Calculated properties

Task: estimate the optB88-vdW//r²SCAN+rVV10 result for the reaction O-H* + Ru(EtCp)2 → O-Ru(EtCp)* + EtCpH (Ru(EtCp)2 = bis(ethylcyclopentadienyl)ruthenium) at a full inhibitor layer of trimethoxy(phenyl)silane (bound by SiPh(OMe)3 + H* → SiC8H11O2* + CH4O; 2.1 per nm²), less one molecule per cell, on a-SiO2 with a surface OH coverage of 4.1 per nm² (1.45 nm² of surface per supercell) (remark: not checked against measurements; one patch of a glass that a learned potential made; the reference layer relaxed to a lower form; the slab has a lower form).
Answer: transition-state energy (relative to the separated reactants) 0.49 eV, activation barrier (from the adsorbed state) 1.76 eV, reaction energy (from the separated reactants to the adsorbed products) -0.10 eV and reaction energy (from the separated reactants to the separated products) 1.79 eV